First-principles data

[TM] Sc-Pt-Ga compound ScPt2Ga (#123): DOS near EF (about ±0.2 eV) = 0.345 states/eV per atom, average electron speed at the Fermi level = 6.811 10⁵ m/s
[GGA-PBEsol] gadolinium scandium oxide (GdScO3) (#62), -3% strain along the [001] axis, no transverse cell relaxation: lowest optical-branch frequency at the BZ center (negative for an imaginary mode) = 85.26 1/cm